DFT results

Sc4NiIn3 (P4/mmm, #123) by r2SCAN meta-GGA -> lattice constant a 3.196 Å, lattice constant c 16.19 Å
CaLa2Zn(001) (Immm, #71), d_slab = 6.1 Å by HSEsol+SOC -> work function 2.71 eV
Co2AuTe4 (I4_1/amd, #141), neutral H interstitial (H(i)), 28-atom supercell, referenced to the pure elements by r2SCAN meta-GGA -> formation energy 0.74 eV
Pd7Te (Fm-3m, #225), neutral antisite Pd on the Te sublattice (PdTe), 32-atom supercell, Te-rich conditions by r2SCAN meta-GGA -> formation energy 0.88 eV
SrCa2O3(10-10) (P-3m1, #164), d_slab = 6.0 Å by DFT (PBEsol) -> ionization potential 1.95 eV
V2Pd2C(10-11) (R-3m, #166), d_slab = 7.3 Å by r2SCAN meta-GGA -> surface energy 2.00 J/m²
cubic monocalcium silicate perovskite by r²SCAN+D3(BJ)-ATM+SOC -> calculated widest gap near the Fermi level 4.988 eV, calculated gap between filled and empty levels 4.988 eV
Ba2CrO3F(100) (P4/nmm, #129), d_slab = 5.9 Å by HSE06 hybrid DFT -> net magnetic moment 0.43 μB per atom
ZnO (zinc(II) oxide) (Pnma, #62), (001)-oriented surface, d_slab = 10.4 Å by HSE06 hybrid DFT -> electron affinity 3.49 eV [experiment: ZnO (P63mc): electron affinity = 4.35 eV (approximate)]
In5P4Sb(100) (Imm2, #44), d_slab = 8.5 Å by mTASK -> electron affinity 3.00 eV
CsCaHF2 (P4/mmm, #123) by MS0 -> volume 19.1 Å³ per atom
Tl2CdGeSe4(001) (I-42m, #121), d_slab = 16.7 Å by DFT (PBEsol) -> work function 5.24 eV
W2S3Te, vanadium incorporated on the W sublattice (next to 5 S and 1 Te) in a sheet, sublattice concentration 1/12 by HSE06 hybrid DFT (remark: doubtful) -> electron affinity 5.55 eV
Ni2AgSn(100) (Ama2, #40), d_slab = 8.8 Å by DFT-LDA -> density of states within about 0.2 eV of the Fermi level 0.760 states/eV per atom
MgPd2Al2 (P-1, #2) by SOGGA -> volume 15.7 Å³ per atom
Si3GeSn2 (P3m1), neutral Si vacancy (site 6 of 6), 36-atom cell by r²SCAN+SOC (remark: doubtful: a label or description may not fit the structure that was computed) -> density of states within about 0.4 eV of the Fermi level 0.205 states/eV per atom
TbIr2Si2 (P4/nmm) by DFT (PBEsol) -> density of states within about 0.2 eV of the Fermi level 1.731 states/eV per atom, spin polarisation near the Fermi level -71.23 %, largest spin moment on one atom 5.932 μB [experiment: TbIr2Si2 (I, I4/mmm): ordered moment = 8.1 μB (for Tb)]
Co6AlGe (P4/mmm, #123), neutral vacant Co site (VCo) (site 2 of 3), cell size N_atoms = 32 by r2SCAN meta-GGA (remark: doubtful) -> net spin moment of the cell 32.99 μB
NbMo2N3 (P6_322, #182) by DFT (PBEsol) -> formation energy -0.80 eV per atom
In3Al2PSb4 (R3m), (11-20) surface, 4.4 Å film by HSE06 hybrid DFT -> electron affinity 3.46 eV
Hf2RuZn (P4/mmm, #123), neutral vacant Ru site (VRu), 32-atom supercell, referenced to the pure elements by SevenNet-l3i5 (machine-learned potential) -> formation energy 2.55 eV
CdI2-type silicon(IV) sulfide, Nb incorporated on the Si sublattice (NbSi), 6.25% Nb-doped by rVV10 (remark: doubtful) -> net spin moment of the cell 0.363 μB, largest spin moment on one atom 0.145 μB
Hf2ZrS4Se2 (C2), sheet, 2 layers by r2SCAN meta-GGA (remark: doubtful) -> mean electron effective mass 0.45 electron masses
Hf3Si2 (P4/mbm), Ge substituting for Si, 1 in 12 by DFT (PBEsol) -> substitution energy 0.25 eV